With revPBE+D3, we obtain for Cu3Al2InO6 [C2/m] (remark: doubtful) a hole mass (harmonic mean over directions) of 3.086 m_e.
Calculations on wurtzite MgSe with LDA yield a mean electron mass of 0.18 electron masses.
Calculations on wurtzite CdTe (under an applied pressure of 3 GPa) with PBEsol yield an elastic constant C33 of 84.74 GPa, an elastic constant C44 of 9.77 GPa, a Poisson's ratio (Hill average) of 0.399, a longitudinal speed of sound in a polycrystal of 3.386 km/s, a transverse speed of sound in a polycrystal of 1.386 km/s and an elastic Debye temperature of 146.9 K. Experimentally, CdTe (F-43m) at ambient pressure has a Debye temperature of 160.8 K (from elastic constants, limit T to 0 K). Experimentally, CdTe (zincblende, F-43m) at ambient pressure has a Poisson's ratio of 0.41, a longitudinal speed of sound of 3.4 km/s (300 K) and a transverse speed of sound of 1.7 km/s (300 K).
With HSE06@PBE, we obtain for cubic BAs [F-43m] (+3.6% [111] uniaxial strain) a calculated smallest direct gap of 3.369 eV. Experimentally, unstrained BAs (F-43m) has a smallest direct gap of 4.12 eV (298 K, ellipsometry).
Calculations on B3NP2 [Imm2] with PBEsol yield a volume of 10 Å³ per atom.
With r²SCAN, we obtain for Ta3HfC4 [I4/mmm] a lowest optical phonon at the zone centre (negative if imaginary) of 104.0 cm⁻¹.
Calculations on Cu2La [P6/mmm] with PBEsol yield a lattice constant a of 4.273 Å, a lattice constant c of 3.750 Å, a density of 7.449 g/cm³ and a mean distance to the nearest neighbour of 2.678 Å. When Cu2La (P6/mmm) is measured, a = 4.346, c = 3.807 Å (AlB2 type, X-ray powder diffraction).
Calculations on zhangpeishanite (BaFCl) with PBEsol yield a lowest optical phonon at the zone centre (negative if imaginary) of 80.22 cm⁻¹, a mean lattice thermal conductivity at 300 K of 2.720 W/(m K), a lattice thermal conductivity across the c axis at 300 K of 3.086 W/(m K), a lattice thermal conductivity along the c axis at 300 K of 1.989 W/(m K) and a mean lattice thermal conductivity at 300 K with a single isotope of each element of 2.733 W/(m K).